Simulation summary

perovskite SrHfO$_3$ with 2 Sr replaced by Ca in a supercell of 8 formula units (quasi-random site occupation (one cell), zero-stress geometry) was studied in PBEsol (remark: not checked against measurements), where its energy relative to 0.75 perovskite SrHfO3 + 0.25 perovskite CaHfO3 equals 35.4 meV per formula unit.